DFT-HSE06 run on low quartz (SiO2), H–Hf defect pair (H_i–Hf_Si), net spin 0 μB at charge +1 and 1 μB at charge 0 (remark: one charge is never the lowest (negative U); such values missed their lab check) finished: Franck–Condon shift dFC in charge state +1, from the geometry of charge state 0 = 2.01 eV, dimensionless Huang–Rhys coupling constant S for the defect relaxing in charge state +1 from its charge 0 geometry = 69, effective phonon energy ħΩ in charge state +1, along the +1/0 configuration coordinate = 25 meV, Franck–Condon shift dFC in charge state 0, from the geometry of charge state +1 = 1.58 eV, dimensionless Huang–Rhys coupling constant S for the defect relaxing in charge state 0 from its charge +1 geometry = 51, effective phonon energy ħΩ in charge state 0, along the +1/0 configuration coordinate = 26 meV
rev-vdW-DF2 run on reaction SiCl* + H* → HCl* + Si* on Si-terminated TiSi(210) (axes b < c < a) (remark: this method missed its lab check; only an estimate, as no saddle converged) finished: E_act vs. separately adsorbed reactants = 1.43 eV
DFT-r2SCAN run on wurtzite AlN in P63mc, vacancy of Al next to interstitial H, charge -2, Cs symmetry, local vibrational mode: the highest of 3, mainly a stretch of N-H finished: kinetic energy distribution (KED) fraction for the H atom in the defect = 0.94, normalized kinetic energy distribution (KED) weight in the mode for a neighboring N atom 1.03 Å away from the defect's H = 0.06, tilt of the defect H atom's oscillation direction away from the c-axis = 71 °
HISS run on Cl interstitial defect in a low-density amorphous InGaZnO4 network (5.24 g cm⁻³), at a site where it rests at charge -1 as a chloride ion, with Cl bonded to Zn at 2.47 Å, In at 2.64 Å, In at 2.71 Å, Fermi level at the conduction band minimum, against ½Cl2 (remark: a learned potential made the glass; not checked against measurements; one site in one model) finished: defect formation energy, q = -1 = -1.89 eV
r2SCAN+rVV10 run on bare TiN(111), ending in Ti, surface N atom (bonded to 6 Ti; 1.1 Å below the surface's top heavy atom; one of 12 alike) finished: smallest bonded N–Ti distance = 2.06 angstrom, largest bonded N–Ti distance = 2.11 angstrom
PBEsol on HSE06 geometries run on 4H-SiC in P63mc, P on Si's site next to interstitial H, 4H polytype, charge +1, spin 1/2, on the hexagonal site of Si, about C3v symmetry (remark: this charge is never the stable one) finished: N↑ − N↓ summed over all C atoms = 0.38 electrons, N↑ − N↓ summed over all H atoms = 0.04 electrons, N↑ − N↓ summed over all P atoms = 0.35 electrons, N↑ − N↓ summed over all Si atoms = 0.24 electrons
rev-vdW-DF2 on r2SCAN+rVV10 geometries run on amorphous carbon-doped silicon oxide (SiCOH) with a methyl/Si molar ratio of unity (represented by Si22C22O33H66), reaction Si-O + H2O → Si-OH + H-O of one molecule with one Si-O bond, lowest found in a search over such bonds (remark: barely checked against measurements; the glass is a bond-switching model; probably about 0.2 eV too low, to judge by coupled cluster on molecules) finished: barrier height ΔE‡ relative to the infinitely separated molecule and glass = 0.98 eV
PBEsol ΔSCF on r2SCAN+rVV10 geometries run on bare NiAl(110) surface, C atom (bonded to 3 H and N; one of 8 alike) of intact adsorbed Sn(NMe2)4, coverage 1.08 per nm² (remark: its lab check passed, but had no case like this; partly dissociated, with a bond stretched by over 18%) finished: binding energy of the C 1s photoemission line (zero at the Fermi level, calibrated using one measured line) = 285.15 eV
rev-vdW-DF2//r2SCAN+rVV10 run on amorphous AlOF, reaction Al* + 3 F* + 3 SiBr4(g) → Al vacancy + AlBr3(g) + 3 SiFBr3(g) at a top Al atom (originally bonded to 4 F and 2 O), in a rebuilt form of the surface, 1.39 nm² cell (remark: r2SCAN+rVV10 missed its lab check on which materials etch; one site of one small amorphous model) finished: overall energy of reaction per atom etched = 3.96 eV
DFT-r2SCAN run on Cu in #225, Mo_Cu-H_i pair, 108-site supercell, 1.80 Å apart, sharing 3 host neighbours, H beside 3 Cu (remark: not checked against measurements) finished: Eb (positive if bound) = 0.049 eV
one-shot HSE06 on r2SCAN+rVV10 orbitals and geometries run on isolated slab with 6 metal-atom layers built from bulk P42/nmc HfO2 in the (110) orientation, indexed on a 3.6 × 3.6 × 5.2 Å cell, with 2 × (O replaced by 2 F) on each face per 26 Å² cell (remark: not checked against measurements; it may have no barrier to the lower form; only metastable) finished: surface energy (mean of both faces, relative to the crystal and free HF and H2O at 0 K) = -1.41 J/m^2, relative energy ΔE with the bulk m-phase (P21/c) and isolated HF and H2O at 0 K as reference states = -225.4 meV per cation
PBEsol ΔSCF on r2SCAN+rVV10 geometries run on gaseous (cyclopentadienyl)tris(dimethylamido)titanium (TiCp(NMe2)3), Ti atom (bonded to 3 N and 5 C), isolated molecule (remark: its calibration, in a metal, may not carry over; less sure for a transition metal in a compound) finished: titanium 2p3/2 ionisation energy referred to the vacuum level and calibrated against one measured line = 460.48 eV
PBEsol ΔSCF on r2SCAN geometries run on bixbyite In2O3 in Ia-3, Zn on In's site next to a vacancy of O, charge +1, on the In site with 6 O at 2.13 to 2.23 Å, atom: O with 1 Zn at 2.08 Å and 3 In at 2.12 to 2.28 Å, 2.1 Å from the defect (remark: such values missed their lab check) finished: O 1s XPS chemical shift relative to the defect-free host = 0.43 eV
PBE0-D3(BJ)//ωB97X-D3(BJ) run on gas-phase oxidative addition Ir(acac)(cod) + NH3 → IrH(acac)(NH2)(cod), acac: acetylacetonate, cod: 1,5-cyclooctadiene (remark: the same calculation in ωB97M-V missed its lab check on transition metals' reaction enthalpies; a species has a lower, rearranged form) finished: ΔrH(298 K) = 58.1 kJ mol⁻¹
rev-vdW-DF2 run on CH3NHCH adsorbed on W(110) finished: adsorbate net charge from Bader charge analysis = -0.71 e, work function change upon adsorption at one adsorbate per 1.14 nm² = -0.75 eV, highest adsorbate normal-mode frequency (harmonic approximation) = 3355 cm-1
HSE06 (partly with r2SCAN force constants) + T-matrix run on GaAs, H-for-As substitution (H_As), charge -2, H relaxed off the site, like an interstitial beside a vacancy (remark: not checked against measurements; the defect's scattering is probably a little low; a weak resonance can come from the cell's size; from a small supercell, whose images affect the defect strongly; rough, as an atom is too loosely held to be harmonic) finished: phonon frequency at the scattering resonance = 0.60 THz